Simulation summary

| Compound | Symmetry | Case | Theory | Result |
|---|---|---|---|---|
| Au$_4$Pd$_5$Mg$_4$ | P-1, #2 | Zn$_{Pd}$ defect (next to 3 Au, 5 Mg and 4 Pd), 1 in 10 | r2SCAN meta-GGA | lattice parameter along the a axis 4.063 Å; b-axis length 7.495 Å; lattice constant c 7.457 Å; average distance from the dopant site to its 12 nearest neighbors 2.818 Å; relative change in mean atomic volume 0.099 % |
| Nb$_3$TaAs$_2$P$_2$ | C2, #5 | - | r2SCAN meta-GGA | lattice parameter along the a axis 4.800 Å; b-axis length 11.61 Å; lattice constant c 4.800 Å |
| Sr2HfCoO6 | No. 139 | C_{O}, 1 in 18 | DFT (PBEsol) | lattice parameter along the a axis 5.542 Å; lattice constant c 7.846 Å; average distance from the dopant site to its 2 nearest neighbors 1.978 Å; relative change in mean atomic volume 1.786 % |
| Al$_7$Au$_2$Y$_3$ | R-3m, #166 | Li$_{Au}$ defect, 25% Li | r2SCAN meta-GGA | lattice parameter along the a axis 5.525 Å; lattice constant c 26.07 Å; average distance from the dopant site to its 6 nearest neighbors 2.664 Å; relative change in mean atomic volume -0.439 % |